Simulation summary

| Crystal | Symmetry | System | Functional | Defect formation enthalpy ΔHf [eV] |
|---|---|---|---|---|
| Nb2PtSi2 | C2/m, No. 12 | neutral Pt vacancy, 30-site supercell, all Δμ = 0 relative to the elemental phases | MACE-MPA-0 (machine-learned potential) | 1.5 |